| Formula | System | Method | Remark | Result |
|---|---|---|---|---|
| transfer of the cyclo-CCHCHCHCH ligand from the Pt adatom of Pt(cyclo-CCHCHCHCH)* to the Pt(111) surface | - | optB88-vdW//rev-vdW-DF2 | this method puts whole depositions too far uphill; an adsorbate's ring lies on the surface, and has nearly left its metal | reaction energy (each species adsorbed separately) 0.67 eV |
| borosilicate glass with an atomic ratio B:Si = 4:15 (modeled as Si30B8O72) | one NH3 molecule, at one cell's bottleneck, in a ring of 7 Si, 1 B and 8 O atoms, centred 2.19 Å from the nearest atom of the undisturbed glass, closest contact H to O 2.04 Å | r2SCAN+rVV10 | not checked against measurements; the glass is a bond-switching model; a lower path may be missing | barrier to permeation (highest point of the easiest path through the glass, relative to the free gas) 0.83 eV; barrier to diffusion (highest point of the easiest path through the glass, relative to the lowest site) 1.89 eV; zero-point correction to the barrier to permeation 0.14 eV |
| bare CoSi2(111), ending in a Si-Co-Si trilayer | ordered monolayer of the amine C8H19N (R-NH2 → RNH2*, R = octyl), 3.28 molecules per nm², 2 per cell | r2SCAN+rVV10 on rev-vdW-DF2 geometries | this kind of calculation missed its lab check; such changes were mostly too negative | change in work function on coating -2.93 eV |
| a-InGaZnO4 at a low density of 4.75 g/cm³ | Ga atom (bonded to 5 O; to 4 O without the defect; 3.71 Å from the defect) at an O vacancy with one H 4.1 Å away (charge +1; as H on metal; the missing O was bonded to 2 Ga and 1 Zn; the metals nearest to the vacant site are Zn at 2.0 Å, Ga at 2.5 Å, Ga at 3.3 Å, In at 3.6 Å and In at 3.7 Å) | r2SCAN | not checked against measurements; a learned potential made the glass; includes a lasting rearrangement of the glass; without the cell's charged background, about 0.2 eV higher per unit of positive charge; with the core hole its sign may differ | initial-state Ga 1s binding-energy shift (relative to its element's mean in the defect-free film) 0.15 eV; initial-state Ga 1s binding-energy shift (relative to the same atom without the defect) 0.05 eV |
| reaction TiBr* → Ti* + Br* on Si/Ti-terminated C54-TiSi2(131) (axes a < b < c) | - | optB88-vdW//rev-vdW-DF2 | the same calculation in rev-vdW-DF2 missed its lab check | activation barrier from the adsorbed reactant 0.74 eV |
| gaseous Ni(EtCp)H | name: (ethylcyclopentadienyl)hydridonickel | G0W0@ωB97X-D3(BJ)//ωB97X-D3(BJ) | not checked against measurements | binding energy of occupied level 19 (counted from the highest, with levels of like energy grouped) 13.1 eV; binding energy of occupied level 20 (counted from the highest, with levels of like energy grouped) 13.3 eV; binding energy of occupied level 21 (counted from the highest, with levels of like energy grouped) 13.4 eV; binding energy of occupied level 22 (counted from the highest, with levels of like energy grouped) 13.8 eV; binding energy of occupied level 23 (counted from the highest, with levels of like energy grouped) 13.8 eV; binding energy of occupied level 24 (counted from the highest, with levels of like energy grouped) 13.9 eV |
| the aqueous cleavage of the Al-O bond of [Al(OH)3-OSi(OH)3]⁻ (a cluster model of a silicate of Al) by water | 3 further explicit waters, in pure water, hydrolysis | r2SCAN-D4/SMD//B3LYP-D4 | this method missed its lab check; the metal has fewer neighbors than in many solids, so may react far more easily than its film; the metal may hold too few waters; ωB97M-V's barriers on metals are below measured ones; forms with a further bridge, which can be much lower, were left out | Gibbs energy barrier at 25 °C (largest rise from the reactants or any minimum reached first) 56.6 kJ/mol; log10 of the Eyring rate per bond in s⁻¹ (25 °C, in pure water) 2.9 |
| a-InZnO (In:Zn = 1:2) | O atom (bonded to 4 Zn; 2.82 Å from the defect) (the higher in shift of 2 such) at interstitial H (charge -1; as H on metal; nearest metals Zn at 1.8 Å, In at 2.0 Å, Zn at 2.8 Å, Zn at 3.0 Å and In at 3.0 Å) | r2SCAN | not checked against measurements; a learned potential made the glass; usually not the lowest form at this charge; without the cell's charged background, about 0.2 eV higher per unit of positive charge; with the core hole its sign may differ | initial-state O 1s binding-energy shift (relative to its element's mean in the defect-free film) 0.20 eV; initial-state O 1s binding-energy shift (relative to the same atom without the defect) -0.09 eV |
| amorphous Si2N2O (NH2: 1.7 nm⁻², OH: 3.4 nm⁻², NH: 3.4 nm⁻²) | C atom (in CO; bonded to O, and to N and Si of the surface) of reacted CO (turned into CH2NO (with NH2 from the slab, on Si)), adsorbed at a surface density of 0.85 × 10¹⁴ per cm² | r2SCAN ΔSCF on r2SCAN+rVV10 geometries | its lab check passed, but had no case like this; one small patch, and a learned potential made the glass; the surface is metastable, as it has a lower form; other products may be lower; less sure, as electrons probably drifted into a level that the hole pulls down | core-level C 1s binding energy (from the vacuum level of the adsorbate-free surface, calibrated to one measured line) 292.31 eV |
| pyridine adsorbate on a bare Re(0001) slab | intact molecule, surface coverage 0.95 nm^-2 | vdW-DF2 | the same calculation in r2SCAN+rVV10 missed its lab check | adsorption energy (negative if bound) -0.50 eV |
| Ca-Ge co-doped h-BN-like AlN (25% Ca, 25% Ge of cation sites), constrained to be planar | unstressed, disorder represented by a single Al24Ca12Ge12N48 quasirandom cell | PBEsol | not checked against measurements | energy relative to the wurtzite phase 249.2 meV per formula unit |
| cubic diamond (C) | vanadium on a lattice site, charge 0, spin 1/2, about D2d symmetry, nucleus: V with 12 C at 1.81 to 2.58 Å, part of the defect and with the most spin | r2SCAN on HSE06 geometries | - | net spin on the atom (in its Voronoi cell) 0.871 electrons |